DFT results

| formula | space group | theory | net magnetic moment [μB per atom] |
|---|---|---|---|
| Ta₇Nb₂Cd₃P₆S₆ | P6̄2m | DFT-PBEsol | 0.0 |
| V₆MoSe₁₄ | P6₃/m | r2SCAN+D4 | 0.0 |